When an As vacancy near the interface of pseudomorphic In₀.₅Al₀.₅As on In₀.₅Ga₀.₅As(001) (5.1 Å into the In0.5Al0.5As from interface 1, at a site bonded to 2 Al + 2 In) is calculated with TASK (remark: one site in one model; one charge is only metastable; the defect moves or rebonds away from this site; not converged with the cell's size; the same calculation in HSE06 missed its lab check), the E_t − E_v (-1/-3), In₀.₅Ga₀.₅As is 1.24 eV. When a V_O–H complex near the interface of Al₂O₃ with As-terminated In₀.₅Ga₀.₅As(001) (1.8 Å into the amorphous Al2O3 from interface 1, the upper As-terminated (001) face of In0.5Ga0.5As against Al2O3) is calculated with r²SCAN (remark: one site in one model; one charge is only metastable; the glass itself may hold the carrier; the same calculation in HSE06 missed its lab check), the E_t − E_v (+1/0), In₀.₅Ga₀.₅As is 0.33 eV, the E_t − E_v (+1/-1), In₀.₅Ga₀.₅As is 0.30 eV and the E_t − E_v (0/-1), In₀.₅Ga₀.₅As is 0.28 eV. We ran HISS on In_P near the interface of pseudomorphic In₀.₅Ga₀.₅As on InP(001) (8.1 Å into the InP from interface 1, at a site bonded to 4 In) (remark: one site in one model; one charge is only metastable; not converged with the cell's size; the same calculation in HSE06 missed its lab check) and found that its E_t − E_v (+2/+1), In₀.₅Ga₀.₅As is -0.23 eV.